Simulation summary

At the DFT (r2SCAN) level, the Σ55 (9-52)[11-2] symmetric tilt grain boundary in bcc Nb shows a radius of the largest interstitial hole, to the nearest nucleus of 2.10 Å.
According to r2SCAN-D4//ωB97X-D3(BJ), gaseous Mo(MeCp)(CO)(NO) (name: carbonyl(methylcyclopentadienyl)(nitrosyl)molybdenum) (remark: not checked against measurements; the double hybrid and the other functionals disagree) has a first vertical ionization energy of 7.06 eV and an adiabatic ionization energy of 7.00 eV.
According to HSE06+rVV10 on r2SCAN+rVV10 geometries, Rh/1H-MoSe2 free-standing monolayer with one Se2 double vacancy, both Se atoms of a column removed (one Rh atom) (adsorption site, 79-atom periodic sheet) has a HOMO level, with the atom-side vacuum level as zero of -5.69 eV and an energy of the lowest unoccupied state referenced to the atom-side vacuum level of -4.09 eV.
According to ωB97M-V//ωB97X-D3(BJ), the gas-phase dissociative electron attachment e⁻ + Si(iBu)Cl3 → Si(iBu)Cl2⁻ + Cl (remark: not checked against measurements) has a thermodynamic energy threshold E_thr at 0 K of 2.54 eV.
According to DFT (r2SCAN), the Σ5 (110)//(7-10) asymmetric [001] tilt boundary in fcc Ir (remark: not checked against measurements) has a work of separation (W_sep) of 4.81 J m-2.
According to HSE06-D3(BJ)//r2SCAN+rVV10, the reaction N2(g) → N2* (addition to dangling bonds; one N atom bonds to each site) at an atom of a step's edge and the lower terrace's nearest (bare Si and bare C) on 4H-SiC(000-1) with single-bilayer steps and hydrogen passivation everywhere but the reaction site (A = 2.62 nm² per surface cell) (remark: not checked against measurements; one of the step's bonds has already formed) has an adsorption energy prior to reaction, negative for binding of -0.29 eV.
According to HSE06 on r2SCAN geometries, an In atom (with a share of the trapped electrons; neighbours O at 2.12, 2.15, 2.19, 2.36 and 2.42 Å; nearest metal Zn at 2.78 Å; 4.71 Å from the defect) at interstitial H (charge -1; as a hydroxyl; nearest metals Ga at 2.3 Å, Zn at 2.5 Å, Zn at 2.5 Å, Zn at 2.5 Å and Ga at 2.6 Å) in non-crystalline In–Ga–Zn oxide with [In]:[Ga]:[Zn] = 4:2:3 (remark: such values missed their lab check, which had only other elements; a learned potential made the glass; it may ionize in a larger cell; metals trap two of the electrons, and in HSE06 such forms are almost never as stable as charge +1; the sign means little, as η is near 1) has an indium-115 quadrupolar coupling C_Q of -114 MHz and a quadrupole asymmetry parameter η of 0.88.
At the optB88-vdW//rev-vdW-DF2 level, the reaction WBr5(g) + 2 SiH3N(CH3)2(g) → WSi2(s) + 2 HN(CH3)2(g) + 5/2 Br2(g) + 2 H2(g) (remark: this method missed its lab check, putting depositions too far uphill) shows a ΔE_el for the reaction of 3.03 eV, a reaction free energy at 200 °C with each gas at 1 bar of 1.21 eV, a reaction free energy at 300 °C with each gas at 1 bar of 0.84 eV and a reaction free energy at 400 °C with each gas at 1 bar of 0.47 eV.
At the hybrid DFT (HSE06) level, a substitutional copper impurity at the gallium site (CuGa) in GaN (charge 0, spin 1, about Cs symmetry, nucleus: N with 3 Ga at 1.91 to 1.95 Å and 1 Cu at 1.96 Å, 1.96 Å from the atom with the most spin, mean of 2 alike) shows an isotropic part of the nitrogen-14 hyperfine tensor of 5.93 MHz, a ¹⁴N anisotropic hyperfine constant b (A∥ = a + 2b) of 2.93 MHz, a quadrupolar coupling constant C_Q for nitrogen-14 of -0.96 MHz, a η of 0.34, a ∫(ρ↑ − ρ↓) dV over the atom's Voronoi cell of 0.152 electrons and a s contribution to the site's PAW-sphere spin magnetisation of 0.006 electrons.
At the RPBE//rev-vdW-DF2 level, the reaction Ru(acac)2(CO)* → Ru(acac)(CO)* + acac* on Ru/Si-terminated CsCl-type RuSi(110) (acac: acetylacetonate) shows an intrinsic activation energy of the surface step, from the adsorbed reactant of 0.47 eV.
At the PBE0-D3(BJ) on r2SCAN+rVV10 geometries level, the reaction Si-C + H2 → Si-H + H-C of one molecule with one Si-C bond in amorphous organosilicate dielectric (SiCOH) with a CH2 bridge fraction of 0.25 (model composition Si32C16O48H32) (one representative site, d(Si–C) = 1.88 Å, attacked Si bound to 2 O + 2 C, leaving C to 2 H + 2 Si, ∠Si–C–X = 107°, 108°, 118°) (remark: the same calculation in r2SCAN+rVV10 missed its lab check on reaction energies; the glass is a bond-switching model) shows an energy of the product minus that of the free molecule plus the empty glass of 0.25 eV.
According to HSE06 ΔSCF on r2SCAN+rVV10 geometries, an O atom (in C10H12HfLaO3; bonded to Hf and La; accepting an H bond from O) of the adsorbed product of the step Hf-O-H* + LaCp3 → Hf-O-La(C5H5)2* + CpH (earlier: HfCl4 binds at O-H and loses Cl as HCl, then H2O replaces the grafted group's Cl with OH, releasing HCl (three times)) on α-cristobalite SiO2(101) with 4.9 single silanols per nm² (coverage 0.61 per nm²) (remark: its lab check passed, but had no case like this; the product may have lower forms) has an O 1s core-electron binding energy (CEBE) from the adsorbate-free substrate's vacuum level on a scale anchored to one measured line of 535.45 eV and an O 1s chemical shift referenced to the substrate's own O 1s line of -2.50 eV.
According to DFT (r2SCAN), an O atom (bonded to 2 In and 1 Ga; 3.95 Å from the defect) at interstitial H (charge -1; as a hydroxyl; nearest metals Ga at 2.5 Å, In at 2.6 Å, Ga at 2.6 Å, In at 2.8 Å and Ga at 2.9 Å) in amorphous In-Ga oxide (In:Ga = 1:2) (remark: such values missed their lab check; a learned potential made the glass; metals trap two of the electrons, and in HSE06 such forms are almost never as stable as charge +1; includes a lasting rearrangement of the glass) has a ¹⁷O QCC (C_Q) of 2.49 MHz and a quadrupole asymmetry parameter η of 0.71.
According to DFT (r2SCAN), a substitutional iridium impurity at the hafnium site (IrHf) in baddeleyite-type HfO2 (net spin moment: 0 μB for charge -5, 1 μB for charge -6, metastable defect configuration for charge -5) (remark: the same atoms are lower as another defect; an unsure charge correction; one charge would lose its carrier to a band; the host also self-traps holes; such values missed their lab check) has a 0 K emission peak width (FWHM) for capture of a VBM hole by the -6 charge state of 0.46 eV.
According to optB88-vdW//rev-vdW-DF2, *CH3C → *CH2C + *H on Mo3Si(110) (Si-terminated) (remark: not checked against measurements) has a surface reaction energy ΔE, each adsorbate in its own cell of 0.32 eV.
According to PBEsol on r2SCAN+rVV10 geometries, a substrate-free film of 6 cation layers cut parallel to (0001) from a wurtzite-type AlN crystal (P63mc) (pristine surface) (remark: not checked against measurements; unsure, as the film's gap is nearly or fully closed in r2SCAN+rVV10; it may have no barrier to the lower form; only metastable) has a vacuum level offset ΔE_vac (positive polar face minus negative polar face) of -1.85 eV.